Simulation summary

single Rh adatom at an A-type step on Rh(111) with Zn in every other edge site by transition-state theory on PBEsol (remark: the same calculation in r2SCAN+rVV10 missed its lab check on barriers; the added element's arrangement is assumed) => terrace hopping rate per path at 25 °C 5.4e+09 s⁻¹, terrace hopping rate per path at 100 °C 1.8e+10 s⁻¹, terrace hopping rate per path at 250 °C 6.9e+10 s⁻¹
gas-phase reaction Al(CH3)2Cp → Al(cyclo[CCHCHCHCH])(CH3) + CH4 by transition-state theory on PBE0-D3(BJ) with Lindemann falloff (remark: the same calculation in ωB97M-V missed its lab check on main-group rates) => log10 of the first-order rate constant in s⁻¹ at 300 °C under 100 Pa of N2 -11.8
amorphous oxide with a metal composition of In:Ga:Zn = 4:2:3, Zn atom (bonded to 4 O; 2.44 Å from the defect) at interstitial H (charge +1; as a hydroxyl; nearest metals Zn at 2.3 Å, Zn at 2.4 Å, Zn at 2.4 Å, In at 2.5 Å and Ga at 3.0 Å) by r²SCAN (remark: such values missed their lab check; a learned potential made the glass) => ⁶⁷Zn quadrupolar coupling constant C_Q -16.9 MHz, quadrupole asymmetry parameter η 0.69
uncovered (110) face of tungsten, surface W atom (bonded to 10 W, and to Cl and Ti of the adsorbate; level with the adsorbate-free surface's top heavy atom; one of 4 alike) beside reacted TiCl4 (split into Cl2Ti (on W) and 2 × Cl (on W)), adsorbed at a surface density of 0.88 × 10¹⁴ per cm² by r2SCAN on r2SCAN+rVV10 geometries (remark: other products may be lower) => ground-state partial charge on W from Bader analysis -0.03 e, final-state partial charge on W from Bader analysis, including the charge of the core hole -0.61 e, spread of the W 4f7/2 initial-state shifts across like atoms (highest minus lowest) 0.35 eV
isolated slab with 3 metal-atom layers built from bulk antipolar Pbca HfO2 in the (210) orientation, hkl relative to a 10.0 Å × 5.2 Å × 5.0 Å cell, unpassivated by r2SCAN+rVV10 (remark: the same calculation in HSE06 missed its lab check; it may have no barrier to the lower form; only metastable; the k-mesh can miss a band edge) => ionization energy from the bulk VBM at the surface with the higher vacuum level 6.16 eV, bulk-based ionization potential (IP) of the surface with lower E_vac 6.13 eV
clean (111) facet of Pt, reaction HfCp2Me2 → Hf(C5H5)Me2* + C5H5* (HfCp2Me2 = bis(cyclopentadienyl)dimethylhafnium), lateral cell area: 1.07 nm² by optB88-vdW//r2SCAN+rVV10 (remark: not checked against measurements; its electronic state is in doubt) => ΔE_rxn (separated reactants → adsorbed products) -2.00 eV
methylated amorphous SiO2 with 2.8 Si-CH3/nm² and 1.4 OH/nm² (model of SiOCH), reaction O-[C3H9Si]* + RuCpEt(CO)2 → O-Ru(C5H5)(CO)2* + [C3H9Si]Et (RuCpEt(CO)2 = dicarbonyl(cyclopentadienyl)(ethyl)ruthenium) at a full inhibitor layer of (dimethylamino)trimethylsilane (bound by SiMe3(NMe2) + H* → SiC3H9* + C2H7N; 0.7 per nm²), lateral cell area: 1.45 nm² by ωB97M-V//r2SCAN+rVV10 (remark: not checked against measurements; a higher saddle may lie on the way; a spectator ligand has slipped on or left its metal; one patch of a glass that a learned potential made; the slab may have a lower form) => TS energy relative to separated reactants 3.07 eV, transition-state energy relative to the adsorbed state 3.77 eV
CH3C(C)CH* dissociation to CH3C(C)C* + H* at the (0001) surface of ruthenium by harmonic transition-state theory on RPBE//rev-vdW-DF2 => log₁₀ of the forward rate constant k_f (s⁻¹) at 200 °C 6.9, log₁₀ of the forward rate constant k_f (s⁻¹) at 300 °C 8.0, log₁₀ of the forward rate constant k_f (s⁻¹) at 400 °C 8.7, 300 °C reverse rate constant per site at unit coverages, log10(k/s⁻¹) 8.3
β-N4Si3 (#176), Ti_Si–C_Si, defect charge +1, C1 point symmetry by RPBE at r2SCAN's lattice => mean C–N distance (defect C to 3 N neighbours) 1.381 angstrom
C (#227), B_i defect, chemical potentials referenced to the elemental phases by HSE06 (remark: a lower state may be missing; not checked against measurements) => charge-state +1 formation energy (E_F at the VB maximum) 9.50 eV
bare (111) surface of Cu2O, ordered monolayer of the alcohol C12H26O (R-OH → RO* + H*, R = dodecyl, H* on a surface anion), coverage 4.84 molecules nm⁻², 3 per surface cell by optB88-vdW on rev-vdW-DF2 geometries (remark: this kind of calculation missed its lab check; such changes were mostly too negative; a non-stoichiometric surface may be more stable; not every molecule is bonded to the surface; protons moved, so the layer isn't quite the equation's product; includes a rearrangement of the surface) => work function change upon coating (vacuum level shift, no band bending) -1.62 eV
the reaction N2H4* + Br* → NH2NH* + HBr* on Mo(110) precovered with 5.3 Br per nm², 1.12 nm² cell by optB88-vdW//rev-vdW-DF2 (remark: not checked against measurements; the layer rearranges into a higher form than its reference, and a lower one may exist) => ΔE of reaction with adsorbates at infinite separation 1.06 eV